Calculated properties

crystal, space group, system, method, energy of formation [eV/atom], lab value
CrN, P63/mmc, no spin, GGA-PBE, -0.31, "CrN (Fm-3m): formation enthalpy = -121 kJ/mol, or -0.627 eV/atom (298 K)"
Y₂NCl₃, C2/c, -, GGA-PBE, -2.15, -
Cs₂CaEuCl₆, Fm3̄m, -, r²SCAN+rVV10, -2.66, -
Sc₂W₃O₁₂, R3, -, r²SCAN, -2.74, Sc2W3O12 (Pbcn): formation enthalpy = -4657 kJ/mol
Li₂PbO₃, C2/c, -, GGA-PBE, -1.42, -
NaSbO3, Fd-3m, -, r²SCAN+rVV10, -1.79, -
Y2Te3, P-3m1, -, GGA-PBE, -1.38, -
NaMnFeF₇, C2/c, -, r²SCAN+U, -2.74, -